Simulation summary

* Co₂Fe (R3m), neutral missing iron atom (6-fold site), calculated in a cell of 24 atoms: r2SCAN density of states within about 0.4 eV of the Fermi level 0.760 states/eV per atom, spin polarisation near the Fermi level -67.18 %, net spin moment of the cell 48.23 μB, largest spin moment on one atom 3.065 μB
* ordered ZnSe₀.₁₂₅Te₀.₈₇₅ (Cm): evGW@r2SCAN calculated widest gap near the Fermi level 2.284 eV, calculated gap between filled and empty levels 2.284 eV
* CoTa₂ (I4/mcm), sodium dopant on a tantalum site, 1 of 16 replaced: r2SCAN density of states within about 0.4 eV of the Fermi level 0.908 states/eV per atom
* FeAlGe (P4/nmm), (001) surface, 21.9 Å film: r2SCAN work function 4.00 eV
* AuPd₄Ba₂Sb₃ (P4̄m2), neutral missing antimony atom (5-fold site), calculated in a cell of 30 atoms: vdW-DF2 density of states within about 0.4 eV of the Fermi level 0.462 states/eV per atom
* Mo3Al8 (C2/m), (100) surface, 4.5 Å film: r2SCAN+SOC surface energy 2.25 J/m2
* ordered Sn₀.₂₅Si₀.₂₅Ge₀.₅ (R3m), bismuth dopant on a tin site (site 2 of 2), 1 of 8 replaced: PBEsol substitution energy 0.83 eV
* CrNaSe₂ (P3̄m1), neutral missing sodium atom, calculated in a cell of 36 atoms: LDA net spin moment of the cell 26 μB, largest spin moment on one atom 2.958 μB
* SiSe₂ (P4̄m2): r2SCAN+D3(BJ) (remark: doubtful: differences from other cells or methods may come from unequal k-meshes, smearings or other settings) electron effective mass 1.06 m_e
* Ru₅Ti₄Ge(101) surface (P4/mmm), film 9.0 angstroms in thickness: HISS (remark: doubtful: it includes the strain energy of another functional's geometry) surface energy 3.26 J/m2
* Sn2Ge3SiN8 (Imm2), neutral Sn vacancy, 28-atom cell: WC net spin moment of the cell 4 μB, largest spin moment on one atom 0.663 μB
* Mo₃V₂(101̄1) surface (R3̄m), film 3.6 angstroms in thickness: PBEsol calculated band gap 0.00 eV
* In₅RhYb (P4/mmm), tantalum dopant on an ytterbium site, 1 of 4 replaced: r2SCAN+SOC (remark: doubtful) density of states within about 0.4 eV of the Fermi level 0.980 states/eV per atom
* Nb₂ScYO₈ (I4̄): HLE16 hole mass (harmonic mean over directions) 2.358 m_e, median energy of the optical transitions 7.008 eV
* CdBeSe₂(100) surface (Pmn2₁), film 11.7 angstroms in thickness: HISS calculated smallest direct gap 3.375 eV
* RuRh3Co2 (P3m1), (11-20) surface, 5.3 Å film: MACE-MPA-0 (machine-learned potential) surface energy 2.45 J/m2